Computed values

TaVO5 (Pnma), Al substituting for V, 1 in 4 | r2SCAN+rVV10 | net spin moment of the cell 2 μB | largest spin moment on one atom 0.262 μB